* O8Ti3Zr (Pm, #6), substitutional niobium impurity at the titanium site (site 3 of 3), site fraction 1/6: HSE06 calculated energy gap between occupied and unoccupied states 0.000 eV
* MgO4Zn3 (Pmm2, #25), substitutional phosphorus impurity at the oxygen site (next to 1 Mg and 3 Zn), site fraction 1/16: HSE06@PBE calculated energy gap between occupied and unoccupied states 1.046 eV, net spin magnetisation per cell 1 μB, largest on-site spin moment 0.240 μB
* SbOBr (P4/nmm), neutral Br vacancy, 24-atom cell: r2SCANh calculated energy gap between occupied and unoccupied states 0.000 eV
* As5GaIn4 (Cm, #8), neutral indium monovacancy (site 1 of 4), 30 atoms/cell: r²SCAN calculated energy gap between occupied and unoccupied states 0.000 eV
* Al2As2GaInSb2 (Pm, #6), substitutional sulfur impurity at the antimony site (next to 2 Al, 1 Ga and 1 In), doped with 25% sulfur, biaxially strained by +1.2% in the ordered crystal's own (001) plane: PW91 calculated energy gap between occupied and unoccupied states 0.000 eV
* GeSi3 (R3m), P substituting for Si (next to 3 Ge and 1 Si), under +1.5% of biaxial strain in the (0001) plane ({111} on the underlying cubic axes), 1 in 21: mBJ calculated energy gap between occupied and unoccupied states 0.000 eV
* Ge3Si (Pmm2, #25), substitutional aluminum impurity at the germanium site (site 3 of 3), -3% biaxial strain in the (100) plane (cubic {110}), 1 in 48 substituted: GFN1-xTB (tight binding) calculated energy gap between occupied and unoccupied states 0.000 eV
* GaInSeTe (P3m1, #156), substitutional bismuth impurity at the selenium site (next to 3 In), site fraction 1/8: PBE+D3(BJ) calculated energy gap between occupied and unoccupied states 0.000 eV
* Ge2Si5Sn (R3m, #160): LDA calculated energy gap between occupied and unoccupied states 0.086 eV
* galena (PbS) (Fm-3m), neutral S interstitial, 32-atom cell: PBEsol calculated energy gap between occupied and unoccupied states 0.095 eV
* Cd7S5Te2 (R3m, #160): r2SCAN+rVV10 calculated energy gap between occupied and unoccupied states 0.188 eV
* Al4S2SeTe (P3m1, #156), neutral aluminum monovacancy (site 4 of 4), 32 atoms/cell: HSE06 calculated energy gap between occupied and unoccupied states 0.000 eV
* Ge6Si5Sn (P31m, #157): vdW-DF-cx calculated energy gap between occupied and unoccupied states 0.131 eV
* Se (P3121), under -0.8% of biaxial strain in the (0001) plane: PBE calculated energy gap between occupied and unoccupied states 0.173 eV
* Ga3AlP2As2 (R3m), neutral P vacancy (site 2 of 2), 32-atom cell: PBE calculated energy gap between occupied and unoccupied states 0.000 eV
* BGaP2 (P3m1, #156), substitutional magnesium impurity at the gallium site, site fraction 1/9: PBE calculated energy gap between occupied and unoccupied states 0.000 eV
* Se7TeW4 (P3m1, #156), neutral tellurium antisite on the tungsten site (site 3 of 4), 36 atoms/cell: LDA calculated energy gap between occupied and unoccupied states 0.000 eV
* N3Sc2Y (Pmmm, #47): LDA calculated energy gap between occupied and unoccupied states 0.000 eV
* 3R graphite (C), neutral monovacancy, 32 atoms/cell: r²SCAN calculated energy gap between occupied and unoccupied states 0.000 eV
* InSb, substitutional arsenic impurity at the antimony site, site fraction 1/16: PBE calculated energy gap between occupied and unoccupied states 0.000 eV
* MnSe (P-3m1, #164), neutral oxygen in an interstitial position, 36 atoms/cell: PBEsol (remark: doubtful: the moment doesn't fit the electron count, so bands are partly filled on this k-mesh) calculated energy gap between occupied and unoccupied states 0.000 eV
* Hf2S3Se3Ti (P3m1, #156): r2SCAN+rVV10 calculated energy gap between occupied and unoccupied states 0.129 eV
* Hg2MgTe3 (P3m1, #156), neutral mercury antisite on the magnesium site, 24 atoms/cell: PBE calculated energy gap between occupied and unoccupied states 0.000 eV
* Cd5HgS2Se4 (P3m1, #156), substitutional indium impurity at the cadmium site (site 4 of 5), dopant: In, 20%: PBEsol calculated energy gap between occupied and unoccupied states 0.000 eV